- CaLa₂ZrO₆ (R-3, No. 148), (10-14) facet, terminated by 2 O over LaO, from the bulk band edges: r²SCAN CBM depth below vacuum 0.9 eV